Q: What does r²SCAN with HSE06 band edges give for the Si(001)/MgIn interface (remark: this method failed its lab check)?
A: The electron barrier is 0.36 eV and the hole barrier is 0.76 eV.

Q: What does r²SCAN+rVV10 give for the corundum-structured Al₂O₃(0001)–Ir(001) interface?
A: The spacing is 1.96 Å.

Q: What does r²SCAN+rVV10 give for CoSi(111) (P2₁3) with a Pt₂Te₃(0001) (R3̄m) overlayer?
A: The work of separation is 1.47 J/m², the shortest distance across is 2.47 Å and the contact potential is -0.22 eV.

Q: What does HSE06+SOC give for the InAlAs (In content 56.25%)/Al₀.₃₇₅Ga₀.₆₂₅As₀.₃₁₂₅Sb₀.₆₈₇₅ heterojunction, strained to InP (001)?
A: The electron barrier from the first layer into the second is 0.557 eV, the hole barrier from the first layer into the second is -0.686 eV, the computed first layer's gap is 1.293 eV and the computed second layer's gap is 1.163 eV.

Q: What does r²SCAN+rVV10 give for P63/mmc Ti(10-11) on C2/c Ta2O5(110)?
A: The shortest distance across is 1.93 Å and the interface dipole is 0.83 eV.

Task: estimate the DFT (r2SCAN) result for the diamond(110)/Nb₃Ga₂ interface.
Answer: interface energy 4.16 J/m²

Q: What does r²SCAN+rVV10 give for YPt₃(111) (Pm3̄m) with a BaAg₅(0001) (P6/mmm) overlayer?
A: The work of separation is 2.60 J/m², the shortest distance across is 2.72 Å and the contact potential is -0.19 eV.

Q: What does r²SCAN+rVV10 with HSE06 band edges give for YSb(100) (Fm3̄m) deposited on AlSb(100) (F4̄3m) (remark: this method failed a lab check: a barrier's change between two metals on one substrate)?
A: The electron barrier is 1.47 eV and the hole barrier is 0.08 eV.

Task: estimate the r²SCAN+rVV10 with HSE06 band edges result for I-42m Cu2HgGeS4(001) on Fd-3m MgAl2O4(100).
Answer: valence offset (film less substrate) 3.11 eV and conduction offset (film less substrate) -3.08 eV

Task: estimate the r²SCAN+rVV10 result for Dy₂O₂Te(102) (I4/mmm) with a TiSi(110) (Pnma) overlayer.
Answer: shortest distance across 1.93 Å and interface dipole 1.06 eV

Q: What does r²SCAN+rVV10 with HSE06 band edges give for CaCN₂(011̄2) (R3̄m) with a LiRhO₂(0001) (R3̄m) overlayer?
A: The valence offset (film less substrate) is 0.21 eV and the conduction offset (film less substrate) is -1.26 eV.

Task: estimate the r²SCAN+rVV10 with HSE06 band edges result for TaO₂(110) (P4₂/mnm) deposited on Sr₃SiO(010) (Pnma) (remark: this method failed a lab check: a barrier's change between two metals on one substrate).
Answer: electron barrier 0.77 eV and hole barrier -0.09 eV

Q: What does dielectric-dependent PBE0 give for the GaN–Ti₀.₉P₀.₁O₂.₀₅ interface (remark: a learned potential made the glass)?
A: The computed insulator gap is 5.111 eV.

Task: estimate the HSE06+SOC result for AlAs0.125Sb0.875/In0.8125Ga0.1875As on InAs(001).
Answer: electron barrier from the first layer into the second -1.327 eV, hole barrier from the first layer into the second 0.093 eV, computed first layer's gap 1.497 eV and computed second layer's gap 0.262 eV

Q: What does r²SCAN+rVV10 with HSE06 band edges give for WC(112̄0) (P6̄m2) deposited on Ba₃SiO₅(110) (I4/mcm) (remark: this method failed a lab check: a barrier's change between two metals on one substrate)?
A: The electron barrier is 1.98 eV and the hole barrier is 2.96 eV.

Task: estimate the hybrid DFT (HSE06) result for Co dopant on the interfacial Ni site of the NiSi(001)/Si(001) contact (1.12×10¹⁴ atoms/cm²) (remark: an idealized interface; the same calculation in r2SCAN failed its lab check).
Answer: shift of the electron barrier (doped less clean) -0.04 eV